First-principles data

Task: estimate the r2SCAN meta-GGA result for Ga2(TeO3)3·3H2O in #161.
Answer: mean Bader basin volume (Ga) 6.9 Å³, mean Bader basin volume (H) 1.7 Å³, mean Bader basin volume (Te) 18.8 Å³ and mean Bader basin volume (O) 14.6 Å³

Task: estimate the r2SCAN meta-GGA result for TiNb3Al2C2 in #156.
Answer: mean Bader basin volume (Ti) 10.1 Å³, mean Bader basin volume (Nb) 14.6 Å³, mean Bader basin volume (Al) 19.0 Å³ and mean Bader basin volume (C) 11.4 Å³

Q: What does r2SCAN+U+rVV10 give for CdMnH2F8 in #12?
A: The mean Bader basin volume (Cd) is 15.1 Å³, the mean Bader basin volume (Mn) is 6.2 Å³, the mean Bader basin volume (H) is 0.9 Å³ and the mean Bader basin volume (F) is 14.4 Å³.

Q: What does r2SCAN+rVV10 give for Rb3PaSb3Se8 in R-3m?
A: The mean Bader basin volume (Rb) is 29.1 Å³, the mean Bader basin volume (Pa) is 21.6 Å³, the mean Bader basin volume (Sb) is 22.4 Å³ and the mean Bader basin volume (Se) is 36.8 Å³.

Task: estimate the r2SCAN meta-GGA result for Ca2AgWO6 in #14.
Answer: mean Bader basin volume (Ag) 14.9 Å³, mean Bader basin volume (Ca) 11.6 Å³, mean Bader basin volume (W) 8.6 Å³ and mean Bader basin volume (O) 13.1 Å³

Task: estimate the r2SCAN meta-GGA result for Rb3Ta(O2)4 (rubidium tetraperoxotantalate) in #121.
Answer: mean Bader basin volume (Rb) 25.3 Å³, mean Bader basin volume (Ta) 9.0 Å³ and mean Bader basin volume (O) 14.5 Å³

Q: What does r2SCAN meta-GGA give for Na2ScPuS4 in #10?
A: The mean Bader basin volume (Na) is 9.3 Å³, the mean Bader basin volume (Sc) is 10.5 Å³, the mean Bader basin volume (Pu) is 19.9 Å³ and the mean Bader basin volume (S) is 31.8 Å³.

Q: What does r2SCAN+rVV10 give for La3SbAs in #62?
A: The mean Bader basin volume (La) is 27.3 Å³, the mean Bader basin volume (Sb) is 42.3 Å³ and the mean Bader basin volume (As) is 34.9 Å³.

Task: estimate the r2SCAN meta-GGA result for Ca2MgZn2 in C2/c.
Answer: mean Bader basin volume (Ca) 16.6 Å³, mean Bader basin volume (Mg) 17.0 Å³ and mean Bader basin volume (Zn) 37.7 Å³

Task: estimate the r2SCAN meta-GGA result for SrHgRuO5 in #176.
Answer: mean Bader basin volume (Sr) 17.2 Å³, mean Bader basin volume (Hg) 19.3 Å³, mean Bader basin volume (Ru) 10.7 Å³ and mean Bader basin volume (O) 13.8 Å³

Q: What does r2SCAN+rVV10 give for Cs4AsF in C2/c?
A: The mean Bader basin volume (Cs) is 45.2 Å³, the mean Bader basin volume (As) is 59.5 Å³ and the mean Bader basin volume (F) is 19.4 Å³.

Task: estimate the r2SCAN meta-GGA result for MgPdAl in Pbcm.
Answer: mean Bader basin volume (Mg) 6.6 Å³, mean Bader basin volume (Pd) 33.3 Å³ and mean Bader basin volume (Al) 11.4 Å³

Task: estimate the r2SCAN+rVV10 result for Cs2NaZrBr6 in #225.
Answer: mean Bader basin volume (Cs) 39.6 Å³, mean Bader basin volume (Na) 8.9 Å³, mean Bader basin volume (Zr) 14.8 Å³ and mean Bader basin volume (Br) 39.3 Å³

Q: What does r2SCAN meta-GGA give for KBrF6 (potassium hexafluorobromate) in #166?
A: The mean Bader basin volume (K) is 19.4 Å³, the mean Bader basin volume (Br) is 9.1 Å³ and the mean Bader basin volume (F) is 15.4 Å³.

Task: estimate the r2SCAN meta-GGA result for LiCN (lithium cyanide) in #62.
Answer: mean Bader basin volume (Li) 3.5 Å³, mean Bader basin volume (C) 19.0 Å³ and mean Bader basin volume (N) 22.6 Å³

Task: estimate the r2SCAN meta-GGA result for ScTaPt2Sn2 in #31.
Answer: mean Bader basin volume (Sc) 11.3 Å³, mean Bader basin volume (Ta) 15.7 Å³, mean Bader basin volume (Pt) 26.6 Å³ and mean Bader basin volume (Sn) 22.2 Å³